{"formula": "FeGa6Ge2 (iron gallium germanide)", "sg": "P-62m, hexagonal", "xc": "r²SCAN+SOC", "density of states within about 0.2 eV of the Fermi level [states/eV per atom]": 0.318}
{"formula": "Sr2FeNbO6 (strontium iron niobate)", "sg": "Fm-3m, cubic", "xc": "DFT (PBEsol)", "density of states within about 0.2 eV of the Fermi level [states/eV per atom]": 0.319, "spin polarisation near the Fermi level [%]": 6.47, "largest spin moment on one atom [μB]": 3.501}
{"formula": "V3Co2", "sg": "P4/mmm", "xc": "r2SCAN meta-GGA", "density of states within about 0.2 eV of the Fermi level [states/eV per atom]": 0.718, "spin polarisation near the Fermi level [%]": 48.93, "largest spin moment on one atom [μB]": 1.467}
{"formula": "Nb-Co-Al compound Nb2CoAl3", "sg": "Cmmm, orthorhombic", "xc": "DFT (PBEsol)", "density of states within about 0.2 eV of the Fermi level [states/eV per atom]": 0.668, "spin polarisation near the Fermi level [%]": -24.42, "largest spin moment on one atom [μB]": 0.542, "magnetocrystalline anisotropy (positive for an easy axis) [meV/atom]": 0.013, "magnetocrystalline anisotropy per volume (positive for an easy axis) [MJ/m³]": 0.139, "orbital moment of the most magnetic element [μB]": 0.040}